Calculations on HfSeTe (P3m1) (+3.6% strain applied along the [11-20] axis) with optB88-vdW yield a calculated band gap of 0.00 eV.

Calculations on Al3As2GaSb2 (P-4m2) with PBEsol yield an atomic volume of 25.8 Å^3/atom.

Calculations on NiSiTa (F-43m) with r2SCAN yield an electronic density of states near the Fermi level (within about 0.2 eV) of 0.703 states/eV per atom, a ⟨vF⟩ of 3.954 10⁵ m/s, an unscreened plasma energy averaged over polarisation directions of 4.735 eV and a mean ρ0 × λ over crystal directions of 9.473 10⁻¹⁶ Ω m².

With B3PW91, we obtain for O3PdSr (P6322) a calculated min. direct gap of 3.944 eV.

With HSE06, we obtain for Hf3N (P6322) a bulk modulus B of 164 GPa.

With r2SCAN, we obtain for HgPbS3Te2Zn3 (Cm) a lowest zone-center optical phonon frequency (negative if imaginary) of 17.26 1/cm.

With SevenNet-l3i5 (machine-learned potential), we obtain for AuF6La (Fm-3m) a lowest zone-center optical phonon frequency (negative if imaginary) of -391.9 1/cm.

With AM05, we obtain for AlGaInN3 (Cmc21) a CBM effective mass of 0.18 m0.

Calculations on MoSnTi2 (P4/mmm) with HSE06 yield a calculated band gap of 0.00 eV.

Calculations on AlCTaZr (P-6m2) with PBEsol yield an electronic density of states near the Fermi level (within about 0.2 eV) of 0.374 states/eV per atom, a G_Hill of 109.6 GPa, an isotropic Young's modulus in the Voigt–Reuss–Hill (VRH) scheme of 270.0 GPa, an elastic modulus C11 of 313.2 GPa, an elastic modulus C12 of 95.87 GPa and an elastic modulus C13 of 105.2 GPa.

With PET-OMat-S (machine-learned potential), we obtain for Si4Ti3V (Pmmm) a formation energy of -0.47 eV atom⁻¹.

Calculations on Mg2SSeTe2Zn2 (Pm) with PBEsol yield a vL (polycrystal) of 4.153 km s⁻¹, a vt (polycrystal) of 2.077 km s⁻¹ and a Debye temperature (elastic) of 233.5 K.

With AM05, we obtain for CaIO6Rh (P312) a lowest zone-center optical phonon frequency (negative if imaginary) of 171.2 1/cm, a ⟨ε∞⟩ of 5.955, an isotropically averaged refractive index n(λ → ∞) of 2.440 and a ne − no of -0.822.

Calculations on NiRuSc2 (P4/mmm) with vdW-DF3-opt2 (remark: without LO-TO splitting) yield a maximum zone-center phonon frequency (no LO-TO splitting) of 318 1/cm.

With PBEsol, we obtain for Ba2O6SnZr (Fm-3m) (at 4 GPa) a lowest zone-center optical phonon frequency (negative if imaginary) of 50.10 1/cm, a directionally averaged lattice thermal conductivity κL at room temperature of 7.316 W/(m K) and a mean phonon thermal conductivity κph at room temperature, excluding phonon-isotope scattering of 7.400 W/(m K).

With HSE06, we obtain for SrO2 (strontium peroxide) (Cmcm) a ρ of 3.793 g/cc, an average nearest-neighbor distance of 1.826 Å, a lattice parameter a of 5.126 Å, a cell length b of 8.330 Å, a c of 4.907 Å and a mean bond length between the Sr site and its 8 nearest neighbours of 2.550 Å. Experiment gives SrO2 (tetragonal, I4/mmm) a density of 4.78 g/cm³ (298 K).